First-principles data

[rev-vdW-DF2] H2O adsorbed on Mo(321) precovered with 1.8 acac per nm², 1.67 nm² cell, acac: acetylacetonate (remark: this method missed its lab check on clean surfaces; the layer has a lower arrangement that the search missed; the clean surface's cell may differ in width): ΔE_ads relative to the clean surface (positive = weaker adsorption) = 0.02 eV
[r2SCAN+rVV10//rev-vdW-DF2] SiH3 adsorbed on Ru(10-15) precovered with 2.4 Me-amd per nm², 1.69 nm² cell, Me-amd: N,N'-dimethylacetamidinate (remark: the same calculation in rev-vdW-DF2 missed its lab check on clean surfaces; an adsorbed state may be short-lived; the clean surface's cell may differ in width): ΔE_ads relative to the clean surface (positive = weaker adsorption) = 0.19 eV